reaction Mo((CH3)3CN)(N(CH3)2)2* → Mo((CH3)3CN)(N(CH3)2)* + N(CH3)2* on Mo(111) by rev-vdW-DF2 (remark: this method puts whole depositions too far uphill) → reaction energy (each species adsorbed separately) -0.66 eV
clean Ru(0001), reaction Hf(OiPr)4 → C12H27HfO4* + H* (by C-H scission; Hf(OiPr)4 = tetraisopropoxohafnium), 1.57 nm² periodic slab model by RPBE//r2SCAN+rVV10 (remark: not checked against measurements) → reaction energy (from the separated reactants to the adsorbed products) 0.81 eV